PBEsol+SOC run on GdNi4In in #216 finished: electronic density of states near the Fermi level (within about 0.2 eV) = 0.678 states/eV per atom, maximum site-projected spin moment = 6.737 μ_B, highest atom-resolved orbital moment m_L in absolute value = 0.035 μ_B
r²SCAN run on Cs2HfF4Br2 in C2/m, +3% biaxial strain in the (001) plane, other dimensions held finished: mean nearest-neighbour (NN) spacing = 2.376 Å, d_min(F–first shell) = 1.976 Å, longest center-to-vertex distance in the F coordination polyhedron = 1.976 Å
GGA-PBEsol run on Ga5N3O3 in #25 finished: electron effective mass m* = 0.22 m_0
mBJ run on H4MnO2Cl2 in #12, +1.5% axial strain in the [001] direction (remark: not the ground state) finished: net magnetization = 0.56 Bohr magnetons per atom